Calculated properties

compound; case; theory; remark; nuclear quadrupole coupling constant C_Q of ¹⁷O [MHz]; quadrupolar asymmetry parameter ηQ
amorphous InGaZnO₄ (a-InGaZnO₄); "O atom (bonded to 2 In and 1 Ga; 2.96 Å from the defect) at an O vacancy holding one H (charge -1; as H on metal; the missing O was bonded to 3 In and 1 Zn; nearest metals Zn at 1.5 Å, Zn at 1.7 Å, Zn at 1.8 Å, Zn at 2.4 Å and Zn at 3.2 Å)"; r2SCAN; "such values missed their lab check; a learned potential made the glass; metals trap two of the electrons, and in HSE06 such forms are almost never as stable as charge +1; includes a lasting rearrangement of the glass"; 3.20; 0.20